{"compound": "galena (lead sulfide)", "system": "substitutional Si on the S site", "method": "r2SCAN+rVV10 with HSE06 band edges", "remark": "this method missed its lab check on levels", "zero phonon line (electron capture at charge -1) [eV]": 0.65, "relaxation energy (electron capture at charge -1) [eV]": 0.18, "mean phonon energy (electron capture at charge -1) [meV]": 15, "lower bound on the Huang Rhys factor (electron capture at charge -1)": 11.8, "classical barrier to nonradiative capture (electron capture at charge -1) [eV]": 0.30, "emission width at 300 K (electron capture at charge -1) [eV]": 0.23}
{"compound": "c-boron nitride", "system": "substitutional Pb on the B site", "method": "HSE06", "remark": "not converged with the cell's size; this method missed its lab check on levels", "zero phonon line (hole capture at charge 0) [eV]": 4.91, "relaxation energy (hole capture at charge 0) [eV]": 0.60, "mean phonon energy (hole capture at charge 0) [meV]": 133, "lower bound on the Huang Rhys factor (hole capture at charge 0)": 4.5, "classical barrier to nonradiative capture (hole capture at charge 0) [eV]": 7.74, "emission peak if radiative (hole capture at charge 0) [eV]": 4.31}
{"compound": "HfZrO4 (HZO)", "space_group": "P21, #4", "system": "Li interstitial, atomically ordered alloy", "method": "DD-RSH-CAM", "remark": "the carriers may be the host's own; a lower state may be missing; this method missed its lab check on levels", "zero phonon line (hole capture at charge 0) [eV]": 5.76, "relaxation energy (hole capture at charge 0) [eV]": 1.11, "mean phonon energy (hole capture at charge 0) [meV]": 69, "lower bound on the Huang Rhys factor (hole capture at charge 0)": 16.3, "classical barrier to nonradiative capture (hole capture at charge 0) [eV]": 4.84, "emission peak if radiative (hole capture at charge 0) [eV]": 4.64}
{"compound": "InAl3As4", "space_group": "P-43m", "system": "Ta on Al's site, an ordered alloy", "method": "r2SCAN with HSE06 band edges", "zero phonon line (electron capture at charge +1) [eV]": 1.09, "relaxation energy (electron capture at charge +1) [eV]": 0.10, "emission width at 300 K (electron capture at charge +1) [eV]": 0.17}
{"compound": "rhombohedral lithium niobate", "space_group": "R3c, #161", "system": "substitutional vanadium on the Li site", "method": "DD-RSH-CAM", "remark": "this method missed its lab check on levels", "zero phonon line (electron capture at charge +3) [eV]": 3.34, "relaxation energy (electron capture at charge +3) [eV]": 1.35, "mean phonon energy (electron capture at charge +3) [meV]": 82, "lower bound on the Huang Rhys factor (electron capture at charge +3)": 16.4, "classical barrier to nonradiative capture (electron capture at charge +3) [eV]": 0.73, "emission peak if radiative (electron capture at charge +3) [eV]": 1.99}
{"compound": "InN (indium nitride)", "system": "substitutional Pt on the In site", "method": "DD-RSH-CAM", "remark": "an unsure finite-size correction; a lower state may be missing; this method missed its lab check on levels", "zero phonon line (electron capture at charge +3) [eV]": 0.36, "relaxation energy (electron capture at charge +3) [eV]": 0.41, "mean phonon energy (electron capture at charge +3) [meV]": 60, "lower bound on the Huang Rhys factor (electron capture at charge +3)": 6.7, "classical barrier to nonradiative capture (electron capture at charge +3) [eV]": 0.00}
{"compound": "fluorite calcium fluoride", "system": "substitutional Se on the F site", "method": "DD-RSH-CAM", "remark": "this method missed its lab check on levels", "zero phonon line (hole capture at charge -1) [eV]": 7.86, "relaxation energy (hole capture at charge -1) [eV]": 1.37, "mean phonon energy (hole capture at charge -1) [meV]": 48, "lower bound on the Huang Rhys factor (hole capture at charge -1)": 28.5, "classical barrier to nonradiative capture (hole capture at charge -1) [eV]": 7.67, "emission peak if radiative (hole capture at charge -1) [eV]": 6.49}
{"compound": "Ga3AlP4", "space_group": "P-43m, #215", "system": "substitutional La on the Al site, atomically ordered alloy", "method": "DD-RSH-CAM", "zero phonon line (electron capture at charge +1) [eV]": 2.17, "relaxation energy (electron capture at charge +1) [eV]": 0.29, "mean phonon energy (electron capture at charge +1) [meV]": 18, "lower bound on the Huang Rhys factor (electron capture at charge +1)": 16.3, "classical barrier to nonradiative capture (electron capture at charge +1) [eV]": 3.00, "emission peak if radiative (electron capture at charge +1) [eV]": 1.88}
{"compound": "GaSb (gallium antimonide)", "system": "Mn interstitial", "method": "r2SCAN+rVV10 with HSE06 band edges", "remark": "an unsure finite-size correction; a lower state may be missing", "zero phonon line (hole capture at charge +1) [eV]": 0.44, "relaxation energy (hole capture at charge +1) [eV]": 0.14, "mean phonon energy (hole capture at charge +1) [meV]": 21, "lower bound on the Huang Rhys factor (hole capture at charge +1)": 6.9, "classical barrier to nonradiative capture (hole capture at charge +1) [eV]": 0.16, "emission width at 300 K (hole capture at charge +1) [eV]": 0.21}
{"compound": "monoclinic As2Se3", "space_group": "P21/c", "system": "Er on As's site, on the 4e site with 3 Se neighbours at a mean 2.42 Å", "method": "r2SCAN+rVV10 with HSE06 band edges", "remark": "a lower state may be missing", "zero phonon line (electron capture at charge +2) [eV]": 1.49}
{"compound": "Si (silicon)", "system": "H interstitial", "method": "r2SCAN with HSE06 band edges", "zero phonon line (hole capture at charge -1) [eV]": 0.77}
{"compound": "Mg3CdTe4", "space_group": "P-43m, #215", "system": "substitutional Fe on the Cd site, atomically ordered alloy", "method": "HSE06", "remark": "this method missed its lab check on levels", "zero phonon line (electron capture at charge +1) [eV]": 2.55, "relaxation energy (electron capture at charge +1) [eV]": 0.26, "mean phonon energy (electron capture at charge +1) [meV]": 28, "lower bound on the Huang Rhys factor (electron capture at charge +1)": 9.4, "classical barrier to nonradiative capture (electron capture at charge +1) [eV]": 4.96, "emission peak if radiative (electron capture at charge +1) [eV]": 2.28}
{"compound": "rutile germanium dioxide", "space_group": "P42/mnm, #136", "system": "Co interstitial", "method": "HSE06", "remark": "a lower state may be missing; this method missed its lab check on levels", "zero phonon line (electron capture at charge +3) [eV]": 2.33, "relaxation energy (electron capture at charge +3) [eV]": 1.33, "mean phonon energy (electron capture at charge +3) [meV]": 76, "lower bound on the Huang Rhys factor (electron capture at charge +3)": 17.4, "classical barrier to nonradiative capture (electron capture at charge +3) [eV]": 0.19, "emission peak if radiative (electron capture at charge +3) [eV]": 1.00}
{"compound": "GeSi3", "space_group": "P-4m2, #115", "system": "substitutional Ti on the Ge site, atomically ordered alloy", "method": "DD-RSH-CAM", "remark": "this method missed its lab check on levels", "zero phonon line (hole capture at charge -1) [eV]": 0.67, "relaxation energy (hole capture at charge -1) [eV]": 0.05, "emission peak if radiative (hole capture at charge -1) [eV]": 0.62, "emission width at 300 K (hole capture at charge -1) [eV]": 0.12}
{"compound": "rhombohedral LaAlO3", "space_group": "R-3c", "system": "Ag on Al's site", "method": "r2SCAN with HSE06 band edges", "zero phonon line (electron capture at charge 0) [eV]": 2.69, "relaxation energy (electron capture at charge 0) [eV]": 1.01, "mean phonon energy (electron capture at charge 0) [meV]": 77, "lower bound on the Huang Rhys factor (electron capture at charge 0)": 13.2, "classical barrier to nonradiative capture (electron capture at charge 0) [eV]": 0.70, "emission width at 300 K (electron capture at charge 0) [eV]": 0.69}
{"compound": "MgZn3Se4", "space_group": "P-43m, #215", "system": "substitutional Rh on the Zn site, atomically ordered alloy", "method": "HSE06", "zero phonon line (hole capture at charge -1) [eV]": 2.07, "relaxation energy (hole capture at charge -1) [eV]": 0.37, "mean phonon energy (hole capture at charge -1) [meV]": 20, "lower bound on the Huang Rhys factor (hole capture at charge -1)": 18.3, "classical barrier to nonradiative capture (hole capture at charge -1) [eV]": 1.96, "emission peak if radiative (hole capture at charge -1) [eV]": 1.70}
{"compound": "Al7BN8", "space_group": "Cm", "system": "Gd on B's site, an ordered alloy", "method": "r2SCAN with HSE06 band edges + a polaron self-interaction correction", "remark": "the carriers may be the host's own", "zero phonon line (electron capture at charge +1) [eV]": 4.90, "relaxation energy (electron capture at charge +1) [eV]": 0.63, "mean phonon energy (electron capture at charge +1) [meV]": 81, "lower bound on the Huang Rhys factor (electron capture at charge +1)": 7.7, "classical barrier to nonradiative capture (electron capture at charge +1) [eV]": 7.23, "emission width at 300 K (electron capture at charge +1) [eV]": 0.56}
{"compound": "CdTe (cadmium telluride)", "system": "substitutional P on the Cd site", "method": "r2SCAN+rVV10 with HSE06 band edges + a polaron self-interaction correction", "zero phonon line (hole capture at charge 0) [eV]": 1.02, "relaxation energy (hole capture at charge 0) [eV]": 0.66, "mean phonon energy (hole capture at charge 0) [meV]": 15, "lower bound on the Huang Rhys factor (hole capture at charge 0)": 43.8, "classical barrier to nonradiative capture (hole capture at charge 0) [eV]": 0.05}
{"compound": "paratellurite (tellurium dioxide)", "system": "substitutional Se on the O site", "method": "r2SCAN with HSE06 band edges", "zero phonon line (electron capture at charge +2) [eV]": 2.33, "relaxation energy (electron capture at charge +2) [eV]": 1.62, "mean phonon energy (electron capture at charge +2) [meV]": 33, "classical barrier to nonradiative capture (electron capture at charge +2) [eV]": 0.08}
{"compound": "Zn2SnO4", "space_group": "P4122", "system": "W on Zn's site, on the 4a site with 6 O neighbours at a mean 2.13 Å", "method": "DD-RSH-CAM", "remark": "a lower state may be missing", "zero phonon line (electron capture at charge +4) [eV]": 2.55, "relaxation energy (electron capture at charge +4) [eV]": 1.05, "mean phonon energy (electron capture at charge +4) [meV]": 81, "lower bound on the Huang Rhys factor (electron capture at charge +4)": 13.0, "classical barrier to nonradiative capture (electron capture at charge +4) [eV]": 0.53, "emission peak if radiative (electron capture at charge +4) [eV]": 1.50}
{"compound": "cuprite (cuprous oxide)", "system": "substitutional Nb on the Cu site", "method": "HSE06", "zero phonon line (electron capture at charge +1) [eV]": 1.13, "relaxation energy (electron capture at charge +1) [eV]": 0.73}
{"compound": "luzonite-type Ga3AlAs4", "system": "substitutional W on the Al site, atomically ordered alloy", "method": "r2SCAN with HSE06 band edges", "zero phonon line (hole capture at charge 0) [eV]": 1.01, "relaxation energy (hole capture at charge 0) [eV]": 0.06, "emission width at 300 K (hole capture at charge 0) [eV]": 0.13}
{"compound": "sapphire (alumina)", "system": "substitutional B on the O site", "method": "DD-RSH-CAM", "zero phonon line (hole capture at charge +2) [eV]": 5.36, "relaxation energy (hole capture at charge +2) [eV]": 2.18, "emission peak if radiative (hole capture at charge +2) [eV]": 3.18, "emission width at 300 K (hole capture at charge +2) [eV]": 1.14}
{"compound": "Bi3SbTe6", "space_group": "R-3m, #166", "system": "Mo interstitial, atomically ordered alloy", "method": "HSE06", "remark": "a lower state may be missing; a charge may not be stable; this method missed its lab check on levels", "zero phonon line (hole capture at charge +2) [eV]": 0.53, "relaxation energy (hole capture at charge +2) [eV]": 0.59, "mean phonon energy (hole capture at charge +2) [meV]": 12, "lower bound on the Huang Rhys factor (hole capture at charge +2)": 50.1, "classical barrier to nonradiative capture (hole capture at charge +2) [eV]": 0.00}
{"compound": "Si2CN4 (silicon carbodiimide nitride)", "space_group": "Aea2, #41", "system": "substitutional Be on the Si site", "method": "r2SCAN with HSE06 band edges + a polaron self-interaction correction", "zero phonon line (electron capture at charge -1) [eV]": 3.23, "relaxation energy (electron capture at charge -1) [eV]": 0.73, "mean phonon energy (electron capture at charge -1) [meV]": 113, "lower bound on the Huang Rhys factor (electron capture at charge -1)": 6.5, "classical barrier to nonradiative capture (electron capture at charge -1) [eV]": 2.13, "emission width at 300 K (electron capture at charge -1) [eV]": 0.69}
{"compound": "zincblende GeSi", "system": "substitutional Ce on the Si site", "method": "DD-RSH-CAM", "remark": "not converged with the cell's size; a charge may not be stable; not checked against measurements", "zero phonon line (electron capture at charge 0) [eV]": 0.53, "relaxation energy (electron capture at charge 0) [eV]": 0.26, "mean phonon energy (electron capture at charge 0) [meV]": 17, "lower bound on the Huang Rhys factor (electron capture at charge 0)": 15.5, "classical barrier to nonradiative capture (electron capture at charge 0) [eV]": 0.07}
{"compound": "rhombohedral yttrium oxyfluoride", "system": "substitutional Re on the Y site", "method": "HSE06", "zero phonon line (hole capture at charge +1) [eV]": 3.79, "relaxation energy (hole capture at charge +1) [eV]": 1.75, "mean phonon energy (hole capture at charge +1) [meV]": 64, "lower bound on the Huang Rhys factor (hole capture at charge +1)": 27.4, "classical barrier to nonradiative capture (hole capture at charge +1) [eV]": 0.60, "emission peak if radiative (hole capture at charge +1) [eV]": 2.04}
{"compound": "cristobalite-like GeSe2", "space_group": "I-42d", "system": "Ir on Ge's site", "method": "r2SCAN+rVV10 with HSE06 band edges", "zero phonon line (hole capture at charge -1) [eV]": 1.23, "relaxation energy (hole capture at charge -1) [eV]": 0.81, "classical barrier to nonradiative capture (hole capture at charge -1) [eV]": 0.06}
{"compound": "ZnSe (zinc selenide)", "system": "substitutional Ir on the Zn site", "method": "r2SCAN with HSE06 band edges", "zero phonon line (electron capture at charge +1) [eV]": 1.62, "relaxation energy (electron capture at charge +1) [eV]": 0.23, "mean phonon energy (electron capture at charge +1) [meV]": 23, "lower bound on the Huang Rhys factor (electron capture at charge +1)": 9.8, "classical barrier to nonradiative capture (electron capture at charge +1) [eV]": 2.12, "emission width at 300 K (electron capture at charge +1) [eV]": 0.26}
{"compound": "MgZn7Se8", "space_group": "F-43m, #216", "system": "substitutional Ti on the Zn site, chemically ordered alloy, 4b site, 4 Se neighbors, mean bond length 2.47 Å", "method": "r2SCAN with HSE06 band edges", "remark": "this method missed its lab check on levels", "zero phonon line (hole capture at charge 0) [eV]": 1.53, "relaxation energy (hole capture at charge 0) [eV]": 0.33, "mean phonon energy (hole capture at charge 0) [meV]": 22, "lower bound on the Huang Rhys factor (hole capture at charge 0)": 14.9, "classical barrier to nonradiative capture (hole capture at charge 0) [eV]": 1.07, "emission width at 300 K (hole capture at charge 0) [eV]": 0.32}
{"compound": "2H-molybdenum diselenide", "system": "substitutional vanadium on the Mo site", "method": "HSE06", "remark": "not converged with the cell's size; this method missed its lab check on levels", "zero phonon line (electron capture at charge 0) [eV]": 1.16, "relaxation energy (electron capture at charge 0) [eV]": 0.01, "emission peak if radiative (electron capture at charge 0) [eV]": 1.15, "emission width at 300 K (electron capture at charge 0) [eV]": 0.05}
{"compound": "stibnite antimony trisulfide", "space_group": "Pnma, #62", "system": "Al interstitial", "method": "r2SCAN+rVV10 with HSE06 band edges", "remark": "a lower state may be missing", "zero phonon line (electron capture at charge +2) [eV]": 1.03, "relaxation energy (electron capture at charge +2) [eV]": 0.84}